When the complex formed by substitutional C on the As site and substitutional Si on the Ga site in gallium arsenide (trigonal C_3v center, charge q = 0) is calculated with r²SCAN, the C-Si bond distance at the defect in the 64-site cell with one k-point is 1.915 angstrom and the net spin magnetic moment is 0 μ_B.